{"formula": "Ga3RuGd", "sg": "Pm-3m", "xc": "r²SCAN+rVV10", "remark": "the magnetic order is undecided", "maximum atomic magnetic moment μ_max [μ_B]": 7.08, "magnetization [T]": 0.31, "absolute value of the spin polarization at EF [%]": 5, "energy of the lowest non-ferromagnetic order relative to the ferromagnetic state [meV per magnetic atom]": -11}
{"formula": "NbEuLaSrO6", "sg": "P-1", "xc": "DFT (r2SCAN)", "maximum atomic magnetic moment μ_max [μ_B]": 6.63, "magnetization [T]": 0.00, "energy of the lowest non-ferromagnetic order relative to the ferromagnetic state [meV per magnetic atom]": -1}